Computed values

The (100) surface plane of Cl4 Cs2 F2 Mn1 (I4/mmm) (6.9 Å film) was studied in HISS, where its valence band maximum below the vacuum level equals 8.18 eV.

The (11-20) surface plane of As4 Ga1 In3 (P3m1) (4.2 Å film) was studied in rev-vdW-DF2, where its valence band maximum below the vacuum level equals 5.48 eV.

The (110) surface of Ba2Ti3Se8 (C2/m) (13.2 Å film) was studied in DFT-r2SCAN, where its valence band maximum below the vacuum level equals 4.71 eV.

Within HISS, the (11-20) surface plane of Ge2 Ru3 V2 (R3m) (8.3 Å film) is found to have a valence band maximum below the vacuum level of 4.65 eV.

Within HSE06+D3(BJ), a two-dimensional crystal of As1 Cu1 O2 (P-1) (3 layers) is found to have a valence band maximum below the vacuum level of 5.24 eV.

A two-dimensional crystal of Se1 Sn1 Te1 Zn1 (P6_3mc) (1 layer) was studied in optB86b-vdW+U (remark: doubtful), where its valence band maximum below the vacuum level equals 6.21 eV.

Within DFT-r2SCAN, the (110) surface plane of Be1 Te2 Zn1 (I-42d) (4.1 Å film) is found to have a valence band maximum below the vacuum level of 5.81 eV.

Within DFT-HSE06, a (111)-oriented film of Br6 Cs2 Mn1 (about 12 Å thick (on the ordered crystal's own axes)) is found to have a valence band maximum below the vacuum level of 6.71 eV.

A two-dimensional crystal of Mo1 S3 Se1 W1 (P2/m) (1 layer) was studied in DFT (LDA) (remark: doubtful), where its valence band maximum below the vacuum level equals 5.50 eV.

Within DFT-PBEsol, a two-dimensional crystal of Mo1 S4 Te4 W3 is found to have a valence band maximum below the vacuum level of 5.04 eV.

Within optB88-vdW, a sheet of WMoS4 (Cmm2) (1 layer) is found to have a valence band maximum below the vacuum level of 6.01 eV.

The (11-20) surface plane of As1 Ba1 Tl1 (P3m1) (6.9 Å film) was studied in DFT-PBEsol, where its valence band maximum below the vacuum level equals 3.26 eV.

Within BEEF-vdW, the (101) surface of SnGeSe4 (P-42c) (15.1 Å film) is found to have a valence band maximum below the vacuum level of 5.44 eV.

The (11-20) surface of AuCoS2 (P63/mmc) (6.6 Å film) was studied in DFT-r2SCAN, where its valence band maximum below the vacuum level equals 5.59 eV.

Within DFT-HSE06, the (001) surface of Mg2GeO4 (Fddd) (10.8 Å film) is found to have a valence band maximum below the vacuum level of 7.81 eV.

Within TASK, the (11-20) surface plane of La1 Mn1 O6 Sb1 (P312) (7.7 Å film) is found to have a valence band maximum below the vacuum level of 6.17 eV.